DFT results

1. ScSiSe3 (P-31m): r2SCAN+rVV10 formation energy -1.2 eV per atom
2. Sc2Pt3Ga (P-3m1): r²SCAN formation energy -1.1 eV per atom
3. SmScP<sub>2</sub> (R-3m): r²SCAN formation energy -1.7 eV per atom
4. Gd<sub>3</sub>HCO<sub>2</sub> (R-3m): r²SCAN formation energy -2.0 eV per atom
5. SrZn2P2 (P-3m1): LAK formation energy -0.8 eV per atom
6. BaY<sub>2</sub>O<sub>4</sub> (Cmcm): r²SCAN formation energy -3.5 eV per atom
7. KAlS<sub>2</sub> (C2/c): GGA-PBE formation energy -1.3 eV per atom
8. Ti2FeOs (Fm-3m): r²SCAN formation energy -0.5 eV per atom
9. BaIr2Zn (R-3m): r²SCAN formation energy -0.2 eV per atom
10. BaAcMgTaO<sub>6</sub> (I-4): r²SCAN formation energy -3.4 eV per atom
11. LiCr<sub>2</sub>F<sub>6</sub> (C2/c): r2SCAN+U formation energy -3.0 eV per atom
12. Cu2PtI4 (P-1): HSE06+D3 formation energy -0.2 eV per atom